Simulation summary

hexagonal close-packed zirconium by DFT (PBE) => lattice constant a 3.227 Å, lattice constant c 5.161 Å, density 6.508 g/cm³, mean distance to the nearest neighbour 3.183 Å, shortest distance between two atoms 3.183 Å [measured: a = 3.231, c = 5.148 Å (α, hcp, 298 K), density 6.53 g/cm³ (hcp, 298 K, uncertain)]
B1 hafnium(III) nitride(001) surface, 4.5 Å thick layer by DFT-LDA (remark: doubtful: it includes the strain energy of another functional's geometry) => surface energy 1.98 J/m²